reduced-density amorphous InGaZnO4 (ρ = 5.24 g cm⁻³), O atom (of a hydroxyl; neighbours Zn at 2.03 Å (which has 5 O), In at 2.14 Å (3 O); H at 0.977 Å; 0.98 Å from the defect) at interstitial H (charge -1; as a hydroxyl; nearest metals Zn at 2.5 Å, Ga at 2.5 Å, In at 2.6 Å, In at 2.7 Å and Zn at 3.0 Å) | DFT (r2SCAN) (remark: such values missed their lab check; a learned potential made the glass; metals trap two of the electrons, and in HSE06 such forms are almost never as stable as charge +1; includes a lasting rearrangement of the glass) | ¹⁷O quadrupolar coupling constant C_Q: -6.08 MHz | EFG tensor asymmetry: 0.26
amorphous indium gallium zinc oxide with an atomic ratio of In:Ga:Zn = 1:2:1, O atom (bonded to 2 In and 1 Ga; 2.92 Å from the defect) at interstitial H (charge -1; as H on metal; nearest metals Ga at 1.6 Å, Ga at 2.4 Å, Ga at 2.7 Å, Ga at 2.8 Å and Zn at 3.4 Å) | HSE06 on r2SCAN geometries (remark: such values missed their lab check; a learned potential made the glass; usually not the lowest form at this charge) | ¹⁷O quadrupolar coupling constant C_Q: 6.33 MHz